Calculated properties

[ωB97M-V//PBE0-D3(BJ)] gas-phase reaction CH3CH2CH2CH2CH3 → CH3CH2CH2CH2 + CH3 (remark: not checked against measurements): enthalpy change for the reaction at 298 K = 374.4 kJ/mol
[r²SCAN+rVV10] nitrogen vacancy point defect sitting on the 180° wall between polar domains, wall plane (10-10), in GaN with the wurtzite (B4) structure, the zigzag inversion boundary IDB*, charge +3, one defect per 99 Å² of wall, wall moving held flat (remark: not checked against measurements; uncorrected for its images' field, which can attract the wall): activation energy for the domain wall to step through the defect (easier direction) = 2.310 eV, energy barrier for the domain wall to step through the defect in the harder direction = 3.074 eV, maximum cumulative energy rise as the domain wall passes the defect, easier direction = 3.933 eV, overall barrier to wall passage through the defect, higher-barrier direction = 3.949 eV
[rev-vdW-DF2] one Mo atom on free-standing pristine monolayer 1H-TaS2 (remark: the same calculation in r2SCAN+rVV10 missed its lab check): binding energy at the global-minimum site with respect to the free atom, positive if bound = 5.22 eV, transition-state energy relative to the isolated atom, for passage through the sheet = -2.77 eV, adsorption energy at the most stable site relative to bulk Mo, negative if more stable than the bulk = 1.55 eV, transition-state energy for passing through the sheet, relative to bulk Mo = 4.00 eV
[HSE06 ΔSCF on r²SCAN+rVV10 geometries] α-cristobalite SiO2(101) with 4.9 single silanols per nm², surface O atom (bonded to Si, and to Hf of the adsorbate; 0.3 Å below the adsorbate-free surface's top heavy atom) beside the adsorbed product of the step O-HfCl3* + NH3 → O-HfCl2(NH2)* + HCl (earlier: HfCl4 binds at O-H and loses Cl as HCl), coverage 0.61 per nm² (remark: its lab check passed, but had no case like this; the product may have lower forms): O 1s BE (vs. E_vac of the adsorbate-free surface, one-point calibration to experiment) = 537.15 eV, oxygen 1s core-electron binding energy shift (ΔCEBE) from the same level in the substrate = -0.80 eV